Computed values

PBEsol on r2SCAN geometries run on titanium tantalum nitride (TiTaN2) in #141, gold diffusing by the vacancy mechanism, atomically ordered alloy, impurity substituting for nitrogen and paired with a vacant nitrogen site (remark: the same calculation in r2SCAN missed its lab check) finished: extrinsic diffusion activation energy (fixed vacancy concentration) = 2.22 eV
rev-vdW-DF2 run on uncoated rutile-phase GeO2(110), ordered monolayer of the sulfonic acid C12H26O3S (R-SO3H → RSO3* + H*, R = dodecyl, H* on a surface anion), 4.2 molecules/nm², 3 per cell (remark: not checked against measurements; sensitive to the slab's thickness; not every molecule is bonded to the surface) finished: ΔE_rxn per molecule (vs uncoated surface + gas, negative if favourable) = -2.67 eV, SAM formation energy per area vs the unfunctionalized surface and gas-phase precursor (favorable when negative) = -11.2 eV/nm²
r2SCAN+rVV10 run on one Kr atom on free-standing graphene with a 16-atom hole (four rings, fused as in pyrene) whose 10 rim atoms are replaced by O (remark: r2SCAN+rVV10 missed its lab check on the few such cases measured) finished: energy of the physisorbed state relative to the separated adsorbate and surface = -0.111 eV
PBEsol on r2SCAN geometries run on antimony in place of an tantalum atom in amorphous Ru50Ta50, site average (remark: not checked against measurements; a learned potential made the glass; only 2 sites gave a value; sites were chosen for an easy hop of the host's atom) finished: migration energy for exchange with a neighbouring Ta vacancy = 0.27 eV
PBEsol ΔSCF on r2SCAN+rVV10 geometries run on bare Ir(111) slab, N atom (in C2H6N; bonded to 2 C, and to 2 Ir of the surface) of the adsorbed product of the step Ti(NMe2)3* → Ti(NMe2)2* + NMe2* (earlier: Ti(NMe2)4 dissociates at its bond to NMe2), adsorption density 0.98 nm⁻² (remark: its lab check passed, but had no case like this; the product may have lower forms) finished: N 1s core-level binding energy relative to E_F (calibrated against one experimental peak) = 398.94 eV
HSE06-D3(BJ)//r2SCAN+rVV10 run on CoCl2(10-14) plus one CoCl2 unit, reaction Co(NH3)* + NH3(g) → Co(NH3)2* at the added Co atom (originally bonded to 4 Cl), 1.49 nm² surface cell (remark: not checked against measurements) finished: ΔE_uptake of the ligand = -0.96 eV
HSE run on SiO2/Si0.75Ge0.25(110) strained to Si, added F atom (bonded to 1 Si at 1.58 Å; 5.8 Å into the amorphous SiO2 from the interface) at an O dangling bond (backed by one Si) with F in place of the O (charge 0; 5.8 Å into the amorphous SiO2 from the interface) in a stack (remark: one small model of the interface) finished: q_IAO(F) in the ground state = -0.54 e
HSE run on wurtzite GaN, Sn_Ga–V_Ga center, charge +1, spin 3/2, about Cs symmetry, nucleus: N with 3 Ga at 1.93 to 1.95 Å, 3.63 Å from the atom with the most spin (remark: the ground state is unsure) finished: nitrogen-14 hyperfine interaction tensor eigenvalue closest to zero = -1.11 MHz, principal component of A(¹⁴N) with the second-largest magnitude = -1.11 MHz, A(¹⁴N) principal value (largest in magnitude) = 37.5 MHz, core contribution to A_iso(¹⁴N) = -13.1 MHz
RPBE-D3//r2SCAN+rVV10 run on NH2/NiO(100), clean surface, non-dissociative adsorption, θ = 0.73 nm⁻² (remark: not checked against measurements; no Hubbard U) finished: adsorption energy (negative if bound) = -1.63 eV
r²SCAN run on Ru in #194, cleavage along a (0001) plane doped with Y at Ru sites, 3.95 Y atoms/nm² (1 per 4 primitive surface cells), charge-neutral supercell, cleaved between atomic layers 2.13 Å apart (remark: not checked against measurements) finished: change in unrelaxed cleavage energy per Y atom with respect to the pristine crystal = -1.38 eV, theoretical cohesive strength for rigid-block separation = 32.3 GPa, peak traction change Δσ_max/σ_max,0 relative to the pure crystal = -18.4 %
DD-r2SCAN run on wurtzite AlN in P63mc, Ca on Al's site next to a vacancy of N, net spin 0 μB at charge +2 and 1 μB at charge +1 (remark: such barriers missed their lab check, and real ones can be far lower) finished: classical hole capture barrier at charge +1 from the configuration coordinate diagram = 0.15 eV, activation barrier for capture of a hole at charge +1, Marcus model = 0.10 eV
PBEsol (partly with r2SCAN force constants) + T-matrix run on beta-Si3N4 in P63/m, S on N's site, 2c (on the threefold axis) N site, charge +1 (remark: not checked against measurements; the defect's scattering is probably a little low; a charged defect's resonance can depend on the cell's size; this method makes the pure crystal's conductivity far too high) finished: lowest phonon scattering resonance frequency (sharp or broad) from phase-shift analysis = 4.9 THz
HSE run on periclase (MgO), Ti_Mg, charge 0, spin 1, about C2h symmetry, nucleus: O with 6 Mg at 2.10 to 2.11 Å, 4.7 Å from the atom with the most spin, mean of 12 alike finished: isotropic part of the ¹⁷O hyperfine tensor = -0.31 MHz, anisotropic ¹⁷O hyperfine coupling constant b (A∥ = a + 2b) = -0.12 MHz, ¹⁷O quadrupolar coupling constant C_Q = 0.09 MHz, Voronoi spin population of the atom = 0.001 electrons
HSE run on zinc-blende GaP in #216, Ir_Ga, lowest-energy structure taken separately for each charge (remark: the spin is unsure; not checked against measurements) finished: (0/−1) charge transition level above the VBM = 1.12 eV, pressure coefficient of the energy separation from the VBM up to the (0/-1) level = 14 meV/GPa, pressure coefficient of the (0/-1) transition level relative to the conduction band, as depth below the CBM = -34 meV/GPa
PBEsol on r2SCAN geometries run on ScAl intermetallic in #221, nickel diffusing by the vacancy mechanism, replacing scandium, with a scandium-site vacancy as its partner (remark: the same calculation in r2SCAN missed its lab check; the whole cell distorts, so it may depend on the cell's size; may not be converged with the cell's size; an upper bound) finished: extrinsic diffusion activation energy (fixed vacancy concentration) = 1.72 eV
r2SCAN+rVV10 run on unsupported 6-cation-layer HfO2 (010) slab cleaved from the antipolar Pbca phase, 2 O replaced with 2 NH per face per 50 Å² surface unit cell, indices based on a 10.0 × 5.2 × 5.0 Å unit cell (remark: not checked against measurements) finished: surface energy γ (mean of both faces, relative to the crystal and free NH3 and H2O at 0 K) = 2.78 J/m^2, total energy referenced to the monoclinic (P21/c) bulk crystal and isolated NH3 and H2O at T = 0 K = 751.1 meV per cation, total energy of the corresponding bulk phase relative to the bulk m-phase (P21/c) = 24.0 meV per cation